FeGaAl (I4mm), neutral Fe-on-Ga antisite, 27-atom cell | HSE06 (remark: doubtful: the moment doesn't fit the electron count, so bands are partly filled on this k-mesh) | calculated gap between filled and empty levels: 0.000 eV | net spin moment of the cell: 4.5 μB | largest spin moment on one atom: 2.951 μB
LiAlSnSe4 (Imma) | Hartree-Fock | calculated band gap: 6.5 eV
Y4RuCu3 (P4/mmm), (110) surface, 7.2 Å film | HSE06 | calculated band gap: 0.0 eV
Al3RhRu2 (P4/mmm), Au_Rh defect, 1 in 4 | r2SCAN | density of states within about 0.4 eV of the Fermi level: 0.483 states/eV per atom
I4MgV, v_I⁰ defect (next to 1 Mg and 2 V) in a sheet, 36-atom cell | HSEsol | electron affinity: 3.0 eV
Rh4NiZn, (100) film, about 13 Å thick (on the ordered crystal's own axes), with Co for the outermost Ni | PBEsol | work function: 5.2 eV
Pt5S8Se2 (P-3m1), Br_Se defect, 1 in 6 | HSE06+D3(BJ) (remark: doubtful: it includes the strain energy of another functional's geometry) | substitution energy: 0.9 eV
GaNTi2 MAX phase, W_Ti defect, 1 in 16 | LDA (remark: doubtful: it includes the strain energy of another functional's geometry) | substitution energy: 2.3 eV
monoclinic barium magnesium disilicate | optB88-vdW | calculated widest gap near the Fermi level: 4.661 eV | calculated gap between filled and empty levels: 4.661 eV; vs measured: Ba2MgSi2O7 (phase not stated): band gap 7.44 eV (approximate, host of Eu-doped phosphor, photoluminescence excitation)
MoS4V (Cm), freestanding sheet, 2 layers | r2SCAN | density of states within about 0.2 eV of the Fermi level: 0.474 states/eV per atom
CdMgS2(100) surface (Pna21), 3.5 Å film | HSE06 | mean distance to the nearest neighbour: 2.384 Å | distance between the film's outermost nuclei: 1.751 Å | shortest distance between two atoms: 2.355 Å
KPZn(11-20) surface (P-6m2), 8.1 Å film | LDA | electron affinity: 2.3 eV
delta-Al3Pd2, Cu_Al defect (11-fold site), 16.7% Cu | mBEEF | density of states within about 0.4 eV of the Fermi level: 0.341 states/eV per atom
CdSe6Sn5 (C2/m) | HSE06 | calculated widest gap near the Fermi level: 0.411 eV | calculated gap between filled and empty levels: 0.411 eV
Co4Ni4Pt(110) surface (I4/mmm), 10.6 Å film | r2SCAN (remark: doubtful: the run may have ended in a false, metastable or unconverged electronic or spin state) | mean distance to the nearest neighbour: 2.418 Å | shortest distance between two atoms: 2.372 Å
Ge4Se2SnTe3 (R3m), Bi_Se defect (site 1 of 2), 1 in 8 | HSE06 | substitution energy: 1.2 eV